Simulation summary

Mg2Hg3STe4 in Cm by PBEsol+D3(BJ) (remark: doubtful: the gap is so narrow that the bands may be inverted) → average electron effective mass 0.04 m0
AuCu<sub>2</sub>Sn<sub>3</sub> in Cm by PBE → density of states within about 0.4 eV of the Fermi energy 0.380 states/eV per atom
ordered AlP<sub>0.6</sub>As<sub>0.4</sub> in R3m by PET-OMAD-S (machine-learned potential) → K<sub>0</sub> 77 GPa
ordered Sn<sub>2.25</sub>Si<sub>0.75</sub>O<sub>4</sub> in C222, (001) plane strained biaxially by +3% by r²SCAN → theoretical bandgap energy 2.01 eV
LaB<sub>6</sub> (lanthanum hexaboride) in Pm-3m, at 7.5 gigapascals by LDA → density of states within about 0.2 eV of the Fermi energy 0.123 states/eV per atom
ordered In<sub>0.5</sub>Ga<sub>0.5</sub>P<sub>0.5</sub>As<sub>0.5</sub> in Pmn2<sub>1</sub>, (001) plane strained biaxially by -2% by PBE → theoretical minimum direct band gap 0.336 eV
Pd<sub>2</sub>Na in P6<sub>3</sub>/mmc by PBE → ΔH<sub>f</sub> -0.15 eV atom⁻¹
TaWMo<sub>4</sub>P<sub>6</sub> in Pmm2, (010) plane strained biaxially by +1.6% by PBEsol → density of states within about 0.4 eV of the Fermi energy 0.430 states/eV per atom, strain energy per atom 8.340 meV per atom, half-trace of the in-plane stress tensor (compression negative) 5.706 GPa
CuInW<sub>2</sub>O<sub>8</sub> in P2, under uniaxial strain of +2% in the [001] direction by PBEsol (remark: doubtful) → mean transverse strain ε<sub>trans</sub> -0.714 %
PtCuSn<sub>2</sub> in Pnnm, (001) plane strained biaxially by -3% by PBE (remark: doubtful) → half-trace of the in-plane stress tensor (compression negative) -5.021 GPa
CdZn3S2Te2 in P-4m2, -0.8% biaxial strain in the (001) plane by Stillinger-Weber (force field) → mean atomic volume 24.9 A^3/atom
Pt<sub>6</sub>Si<sub>2</sub>Ge in P-6 by MS2 → density of states within about 0.2 eV of the Fermi energy 0.200 states/eV per atom
ordered Ta<sub>0.5</sub>Nb<sub>0.5</sub>W in F-43m by r²SCAN → ΔH<sub>f</sub> -0.07 eV atom⁻¹
BaNiF4 in Cmc21, +1.5% uniaxial strain along [100] by LAK → total magnetic moment per atom 0.33 μ_B/atom
Ba4Y2ScAlSe10 in Cm, #8 by r²SCAN → ΔH<sub>f</sub> -2.12 eV atom⁻¹
HfSnS<sub>4</sub> in Cmmm, (001) plane strained biaxially by -1% by PBE → strain energy per atom 1.793 meV per atom, half-trace of the in-plane stress tensor (compression negative) -1.155 GPa
ordered InP<sub>0.25</sub>As<sub>0.75</sub> in Pc by PBEsol → ΔH<sub>f</sub> -0.19 eV atom⁻¹
Na<sub>2</sub>ZnSnO<sub>4</sub> in P1 by LDA → theoretical bandgap energy 1.55 eV
CoNiCu<sub>2</sub> in Pmm2, under uniaxial strain of +1% in the [100] direction by EAM (force field) → mean atomic volume 11.5 A^3/atom
Ti<sub>3</sub>AlN<sub>4</sub> in P3m1 by PBEsol → mean atomic volume 11.5 A^3/atom
ordered W<sub>0.75</sub>Mo<sub>0.25</sub>S<sub>0.75</sub>Se<sub>1.25</sub> in Cm, (100) plane strained biaxially by -1.6% by PET-OMAD-S+D3(BJ) (machine-learned potential) → mean atomic volume 17.5 A^3/atom
Ta<sub>3</sub>VC<sub>2</sub> in P6<sub>3</sub>/mmc by MACE-MPA-0 (machine-learned potential) (remark: without LO-TO splitting) → highest-frequency Γ mode without LO–TO splitting 647 cm⁻¹
Be2YNbSi2 in P-3m1, -2% biaxial strain in the (0001) plane by PBEsol → mean atomic volume 14.3 A^3/atom
ordered MoS<sub>0.5</sub>Se<sub>1.5</sub>, 2D sheet by CHGNet 0.3.0 (machine-learned potential) (remark: without LO-TO splitting) → highest-frequency Γ mode without LO–TO splitting 361 cm⁻¹